RPA@r²SCAN run on BiSbTe2I2 (Pm) finished: energy of mixing ΔE_mix (reference states: BiTeI and SbTeI, both in space group P3m1) = -4.480 meV atom⁻¹